Computed values

At the PBEsol level, hexagonal Cd2In2O5 (space group P6_3/mmc, no. 194) (remark: doubtful: the gap is so narrow that the bands may be crossed or inverted) shows a calculated smallest direct gap of 0.017 eV. At the PET-OMat-S (machine-learned potential) level, orthorhombic CdSnSeTe (space group Pmm2, no. 25) shows a bulk modulus of 24 GPa. According to PBEsol, Sc2NF2Br (space group P-6m2) has an electron effective mass of 3.61 electron masses. According to PBE, rhombohedral LaYSc2O6 (space group R32, no. 155) (at 2 GPa) has a volume of 13 Å³ per atom. According to MACE-MPA-0 (machine-learned potential), rhombohedral bismuth antimonide (BiSb) (space group R3m, no. 160) (+4.5% uniaxial strain along [0001], other dimensions held) (remark: doubtful: it relaxed to a cell whose proportions differ from the given one's by over 8%; without LO-TO splitting) has a highest zone-center phonon of 139 cm⁻¹. At the WC level, a 2D sheet of Hf2VSe6 shows a density of states within about 0.2 eV of the Fermi level of 0.502 states/eV per atom, a spin polarisation near the Fermi level of 81.61 % and a largest spin moment on one atom of 1.141 μB. At the PET-OMat-S (machine-learned potential) level, Ba2AlTaO6 (space group P4/mmm) (remark: without LO-TO splitting) shows a highest zone-center phonon of 678 cm⁻¹. According to PET-OMat-S (machine-learned potential), hexagonal ordered Ta0.5Nb0.5N (space group P-6m2, no. 187) has a shear modulus (Hill average) of 217.6 GPa, a Young's modulus (Hill average) of 535.7 GPa, an elastic constant C11 of 615.0 GPa, an elastic constant C12 of 192.8 GPa, an elastic constant C13 of 151.3 GPa and an elastic constant C33 of 770.8 GPa. According to PBE+D3(BJ), monoclinic TaMo3S6Se2 (space group Pm, no. 6) (+1% biaxial strain in the (001) plane) has a calculated band gap of 0.0 eV. At the LDA level, tetragonal ZrWO5 (space group I4mm, no. 107) shows a volume of 19 Å³ per atom. At the PBE level, NaLiO (space group P63/mmc) shows a volume of 11 Å³ per atom. According to PBE, MgZn2O3 (space group Cmc21) has a volume of 12 Å³ per atom. At the EAM (force field) level, L11 NiCu (-1.2% biaxial strain in the (0001) plane) shows a volume of 11 Å³ per atom. According to PBEsol, tetragonal CaMnBi2 (space group P4/nmm, no. 129) (remark: not the ground state) has a magnetic moment of 0.9 μB per atom. According to r2SCAN, monoclinic ordered Sc0.4In0.4Ga0.2N (space group Cm, no. 8) (+3% shear strain between [100] and [010]) has an energy relative to the unstrained cell of 2.251 meV/atom and a shear stress of 1.995 GPa. At the r2SCAN level, orthorhombic cadmium selenate (CdSeO4) (space group Cmcm, no. 63) (+0.75% uniaxial strain along [100]) shows a volume of 14 Å³ per atom. According to PBE, rhombohedral NaAgBrI (space group R3m, no. 160) has a lattice constant a of 4.412 Å, a lattice constant c of 20.94 Å, a density of 4.766 g/cm³ and a mean distance to the nearest neighbour of 2.972 Å. At the PET-OMat-S (machine-learned potential) level, orthorhombic FeCoPdNi (space group Pmmm, no. 47) shows a formation energy of 0.0 eV per atom. According to PBEsol, monoclinic PdNiGeSi (space group Pm, no. 6) (+4.5% biaxial strain in the (001) plane) has a calculated band gap of 0.0 eV. According to HSE06@PBE, monoclinic hafnium tetrachloride (HfCl4) (space group P2/c, no. 13) (+4.5% shear strain between [010] and [001]) has a calculated smallest direct gap of 5.410 eV. According to r2SCAN, monoclinic K3Cr2O2F7 (space group C2/c, no. 15) has a largest spin moment on one atom of 2.070 μB. At the PBEsol level, orthorhombic Al5B2P7 (space group Imm2, no. 44) (+3% biaxial strain in the (001) plane) shows a calculated smallest direct gap of 0.765 eV. At the LDA level, a 2D sheet of ReSeTe shows a density of states within about 0.2 eV of the Fermi level of 0.806 states/eV per atom. According to PBEsol, SnWO5 (space group Pm) (+0.75% biaxial strain in the (001) plane) has a calculated band gap of 0.3 eV.